Computed values

At the r2SCAN ΔSCF on r2SCAN+rVV10 geometries level, a Hf atom (in C3H9HfNO; bonded to N and O, and to 3 O of the surface) of the adsorbed product of the step (O)2Hf(NEtMe)2* + H2O → (O)2Hf(NEtMe)(OH)* + HNEtMe (earlier: Hf(NEtMe)4 binds at O-H and loses NEtMe as HNEtMe, then the grafted group loses NEtMe as HNEtMe to another O-H) on hydroxylated (-111) surface of monoclinic HfO<sub>2</sub> with 2.3 terminal and 2.3 bridging OH groups per nm² (areal coverage of 0.76 per square nanometer) (remark: not checked against measurements; the product may have lower forms; less sure for a transition metal in a compound) shows a Hf 4f7/2 core-level shift (CLS) referenced to Hf coordinated by 4 N in the free Hf(NEtMe)4 molecule of 0.68 eV, an initial-state part of the Hf 4f7/2 shift (relative to Hf bonded to 4 N in gaseous Hf(NEtMe)4) of 1.31 eV and a final-state (screening) part of the Hf 4f7/2 shift (relative to Hf bonded to 4 N in gaseous Hf(NEtMe)4) of -0.63 eV.